Computed values

magnesium–selenium neutral-atom pair in isolation, lowest state found, E(AB) − E(A) − E(B) by scalar-relativistic ωB97M-V (remark: not checked against measurements) -> interaction energy ΔE_int at 1.8 Å 0.800 eV, interaction energy ΔE_int at 2 Å -1.070 eV, interaction energy ΔE_int at 2.2 Å -1.602 eV
calcium–rubidium neutral-atom pair in isolation, lowest state found, E(AB) − E(A) − E(B) by scalar-relativistic Hartree-Fock (remark: not checked against measurements) -> interaction energy ΔE_int at 0.6 Å 779.0 eV, interaction energy ΔE_int at 0.7 Å 493.9 eV, interaction energy ΔE_int at 0.8 Å 327.4 eV, interaction energy ΔE_int at 0.9 Å 218.9 eV, interaction energy ΔE_int at 1 Å 147.6 eV, interaction energy ΔE_int at 1.1 Å 104.1 eV
an isolated pair of neutral Ag and Os atoms, lowest electronic state found, relative to the separate atoms by scalar-relativistic ωB97M-V (remark: not checked against measurements) -> interaction energy ΔE_int at 0.4 Å 7974.1 eV, interaction energy ΔE_int at 0.45 Å 5514.0 eV, interaction energy ΔE_int at 0.5 Å 3917.1 eV, interaction energy ΔE_int at 0.6 Å 2131.5 eV, interaction energy ΔE_int at 0.7 Å 1221.1 eV, interaction energy ΔE_int at 0.8 Å 711.4 eV
krypton–niobium neutral-atom pair in isolation, lowest state found, E(AB) − E(A) − E(B) by scalar-relativistic LDA (remark: not checked against measurements) -> interaction energy ΔE_int at 1.3 Å 56.85 eV, interaction energy ΔE_int at 1.4 Å 38.21 eV, interaction energy ΔE_int at 1.5 Å 25.61 eV, interaction energy ΔE_int at 1.6 Å 17.13 eV, interaction energy ΔE_int at 1.8 Å 7.385 eV, interaction energy ΔE_int at 2 Å 2.751 eV